DFT results

When the reaction GeH3* + H* → GeH2* + H2(g) (elimination from an adsorbed fragment; the group's H leaves with the other site's H, and its Ge atom bonds to that site) at the two atoms of one dimer (Si-GeH3 and Si-H) on 2×1-reconstructed Si(001), otherwise H-terminated (surface cell area 2.36 nm²) is calculated with transition-state theory on HSE06-D3(BJ)//r2SCAN+rVV10 with a ωB97M-V cluster correction (remark: not checked against measurements; a lower path may exist; the saddle may be that of another motion), the log10(k/s⁻¹) at 400 °C is -5.8, the log10(k/s⁻¹) at 600 °C is -1.0, the log10(k/s⁻¹) at 800 °C is 2.1 and the log10(k/s⁻¹) at 1000 °C is 4.2.
When the etch step (*O)3Si(OH) + H2O(g) + NH3(g) → (*O)2Si(OH)2 + *OH + NH3(g) (H2O breaking the Si-O back bond, with NH3 as the proton's relay) on α-cristobalite SiO2(101) with 4.9 single silanols per nm² (1.63 nm² cell) is calculated with transition-state theory on HSE06-D3(BJ)//r2SCAN+rVV10 with a ωB97M-V cluster correction (remark: r2SCAN+rVV10 missed its lab check on barriers; the products lie above the transition state), the log10 of the elementary-step rate constant in s⁻¹ from the adsorbed state at T = 25 °C is -7.3, the log10 of the elementary-step rate constant in s⁻¹ from the adsorbed state at T = 250 °C is 0.6 and the log10 of the elementary-step rate constant in s⁻¹ from the adsorbed state at T = 600 °C is 4.8.
We ran transition-state theory on r2SCAN+rVV10 on the reaction Si2H6(g) → SiH3* + SiH3* (dissociative adsorption; SiH3 goes to the Si atom and SiH3 to the Ge atom) at the two atoms of one dimer (bare Si and bare Ge) on 2×1-reconstructed Si(001), otherwise H-terminated (surface cell area 2.36 nm²) (remark: this method missed its lab check on barriers) and found that its log10 k_ads→TS (k in s⁻¹) at 800 °C is 8.8 and its log10 k_ads→TS (k in s⁻¹) at 1000 °C is 9.3.